PBE0@PBE predicts that In at the Zn position (In_Zn) in trigonal ordered Mg0.5Zn0.5Se in P3m1, no. 156 (1-in-9 replacement) (remark: doubtful) has a total spin magnetic moment of the cell of 1 Bohr magnetons.